First-principles data

r2SCAN run on Ni2CuZn (#123) (remark: the magnetic order is undecided) finished: net magnetization = 0.17 μB/atom
r2SCAN run on Ce16Cu2Zr3O40 (#87) finished: net magnetization = 0.00 μB/atom
HSE06 run on cubic BAs finished: net magnetization = 0.00 μB/atom
r2SCAN run on AlPaBr4Cl4 (#82) finished: net magnetization = 0.00 μB/atom